Calculated properties

| Compound | Case | Method | Hirshfeld charge on the Mo atom [e] | Least positive Hirshfeld charge on one O atom [e] | Most positive Hirshfeld charge on one O atom [e] | Hirshfeld spin population on the Mo atom | Lowest Hirshfeld spin population on one O atom | Highest Hirshfeld spin population on one O atom |
|---|---|---|---|---|---|---|---|---|
| gaseous MoO2H(iPr-amd)⁺ | doublet, rearranged, cation of: (N,N'-diisopropylacetamidinato)hydridodioxomolybdenum | ωB97X-D3(BJ) | 0.95 | -0.32 | -0.29 | 0.87 | 0.01 | 0.03 |